Compound; Symmetry; System; Functional; Remark; Result
RuIr3Co; C2/m; -; HSE06; -; "density of states within about 0.2 eV of the Fermi energy 0.610 states/eV per atom; spin polarization near the Fermi level -2.33 %; largest on-site spin moment 2.320 μB"
Rb2CuVS4 (0 1 0) surface; Fddd; 13.2 Å slab; r²SCAN; -; calculated minimum vertical band gap 1.075 eV
HoBi2O4Cl; P4/mmm; point defect Ca_Ho, substituted fraction x = 1/4; HSE06; -; calculated occupied-unoccupied gap 0.000 eV
Ca4N2BrI; R-3m; point defect Cl_Br, substituted fraction x = 1/4; r²SCANh; -; "calculated maximum gap around the Fermi energy 3.391 eV; calculated occupied-unoccupied gap 3.391 eV"
Ti5Si3; P63/mcm; C substituting for Si, 8.33% C; r²SCAN; -; density of states within about 0.4 eV of the Fermi energy 0.647 states/eV per atom
MnRhSb; F-43m; (110) surface, 10.6 Å film; PBEsol; -; calculated bandgap energy 0.00 eV
PtPd5Cu6 (0 1 0) surface; Cmmm; 12.6 Å slab; HSE06; doubtful; density of states within about 0.2 eV of the Fermi energy 0.368 states/eV per atom
Ta2MoGe2Si4 (0 0 1) surface; C2; 6.6 Å slab; HSE06; -; WF 4.11 eV
Au5Zn4Al (1 1 0) surface; P4/mmm; 8.9 Å slab; PET-MAD-S 1.6 (machine-learned potential); -; E_surf 0.82 J/m^2
GaAl3P2As2; Amm2; -; PET-OMat-S+D3(BJ) (machine-learned potential); -; average volume per atom 21.5 A^3/atom
Sn5Ge3Si6; P1; point defect Va_Si^0 (next to 1 Ge and 3 Si), supercell of 28 atoms; PBEsol; -; calculated occupied-unoccupied gap 0.000 eV
TiAu4; I4/m; (101) surface, 16.9 Å film; SOGGA; doubtful: it includes the strain energy of another functional's geometry; E_surf 1.89 J/m^2